DFT results

interstitial Cu near the interface of SiO2 on Si(001) (model 2), 2.7 Å into the Si from interface 1, bonded to 1 O + 6 Si at charge +1, bonded to 1 O + 1 Si at charge -1
functional: TASK
remark: one site in one model; includes a wider rearrangement of the stack; its depth differs with its charge
transition level above valence band of Si (+1/-1): 0.77 eV